{"formula": "SbTe2", "sg": "P-3m1", "xc": "r2SCAN+rVV10", "magnetic moment [μB/atom]": 0.00}
{"formula": "HfTi2N2", "sg": "Immm", "case": "(011) surface", "xc": "r²SCAN", "surface energy [J/m2]": 2.32}
{"formula": "ilmenite-type ZnGeO3", "sg": "R-3", "xc": "HSE06 (on a learned potential's structures, which DFT didn't relax again where its forces were small, with any size correction from that potential's own relaxations, and in HSE06's lattice)", "migration barrier for interstitial H along the easiest path, by HSE06 [eV]": 0.844}
{"formula": "hexagonal K₆CdTe₄", "sg": "P6₃mc", "xc": "r2SCAN+rVV10", "formation energy [eV/atom]": -1.15}
{"formula": "Sc3Rh4Cu", "sg": "R-3m", "xc": "r2SCAN, from the Fermi surface", "mean plasma frequency [eV]": 4.06}
{"formula": "rhombohedral scandium oxide (Sc₂O₃)", "sg": "R3̄c", "case": "vanadium atom occupying a scandium lattice site", "xc": "r2SCAN, against HSE06's band edges", "defect's donor level, below the conduction-band bottom [eV]": 2.94, "defect's acceptor level, above the valence-band top [eV]": 4.17, "defect's deepest level, from the nearer band edge [eV]": 2.94, "peak of the defect's emission [eV]": 2.05, "defect's classical barrier to capture [eV]": 1.02}
{"formula": "cubic titanium disulfide", "measured": "TiS2 (P-3m1): formation enthalpy = -400.8 kJ/mol (298.15 K)", "xc": "r2SCANh", "formation energy [eV/atom]": -1.52}
{"formula": "cubic Ca₄Ta₆O₁₉", "sg": "I23", "xc": "r²SCAN", "formation energy [eV/atom]": -3.19}
{"formula": "Ca2Pd9As3", "sg": "C2/c", "xc": "revTPSS", "density [g/cm³]": 9.13, "states at Fermi level [per eV per atom]": 0.51}
{"formula": "tetragonal vanadium nitride (VN)", "sg": "I4/mmm", "xc": "r2SCANh", "magnetic moment [μB/atom]": 0.00}
{"formula": "tetragonal Ti₂Pd₉Bi", "sg": "P4/mmm", "xc": "r²SCAN", "bulk modulus [GPa]": 170}
{"formula": "monoclinic RbInO", "sg": "C2/m", "xc": "HSE06", "computed least direct gap [eV]": 1.71}
{"formula": "tetragonal ordered Mg₀.₂Zn₀.₈S", "sg": "I4̄", "case": "Vac_Zn[0], Zn-rich conditions", "xc": "r2SCAN+rVV10", "formation energy [eV]": 4.73}
{"formula": "tetragonal ZrMnPt₆", "sg": "P4/mmm", "xc": "r²SCAN", "surface energy of the lowest termination of the easiest face [J/m²]": 1.84, "work function of the lowest termination of the easiest face [eV]": 5.24}
{"formula": "CdAlAsSe", "sg": "R3m", "case": "(11-20) surface", "xc": "r²SCAN", "adsorption energy of whole H2 in r2SCAN [eV]": -0.05}
{"formula": "monoclinic Rb₂Ti₂Se₅", "sg": "C2/m", "xc": "r2SCAN+rVV10", "formation energy [eV/atom]": -1.31}